DFT results

formula; case; theory; remark; log10 defect diffusivity (cm²/s), 100 °C, E_F at conduction band minimum, trapping at q = 0; log10 defect diffusivity (cm²/s), 200 °C, E_F at conduction band minimum, trapping at q = 0; log10 defect diffusivity (cm²/s), 300 °C, E_F at conduction band minimum, trapping at q = 0; log10 defect diffusivity (cm²/s), 400 °C, E_F at conduction band minimum, trapping at q = 0
oxygen vacancy (V_O) in low-density amorphous InGaZnO₄ (ρ = 4.75 g/cm³); 168-atom cell, configuration 1; HSE06 (relaxed in HSE06) + transition-state theory with r2SCAN prefactors; "a learned potential made the glass; not checked against measurements"; -31.0; -24.7; -20.5; -17.6